DFT-PBEsol gives molybdenum diarsenide (MoAs2) (P-6m2) (using the CrAs2 cell parameters) an average DOS within approximately ±0.2 eV of the Fermi level of 0.117 states/eV per atom.

DFT-PBEsol gives Ba4 P1 Sb3 Zn2 (Cm) an average electron effective mass of 0.49 m₀.

DFT-PBEsol gives Ti3NbCN3 (P4mm) an elastic stiffness c33 of 650.4 GPa, an elastic stiffness c44 of 161.8 GPa, a polycrystalline Poisson's ratio ν (Hill average) of 0.229, a longitudinal wave speed cL in a polycrystal of 9.591 km/s, a transverse acoustic velocity vT in polycrystalline form of 5.689 km/s and a θD^el of 877.3 K.

DFT-r2SCAN gives MAX-phase Ta2GaC (ε_[1-100] = +1.2%, uniaxial) a minimum optical phonon frequency ω_min at the Γ point (imaginary modes negative) of 63.78 cm^-1.

DFT-r2SCAN predicts that As1 F5 Tl2 (I4mm) (remark: without LO-TO splitting) has a top zone-centre optical mode of 606 cm^-1.

r²SCAN+SOC gives Au1 W1 (Cmme) a V/N of 17 Å³ per atom.

Stillinger-Weber (force field) predicts that Hg1 S2 Zn1 (Pmn21) has a minimum optical phonon frequency ω_min at the Γ point (imaginary modes negative) of 27.94 cm^-1.

DFT-HSE06 gives Mg3 S5 Se2 Zn4 (R3m) (under +3.6% shear between [0001] and [11-20]) a calculated electronic band gap of 2.9 eV.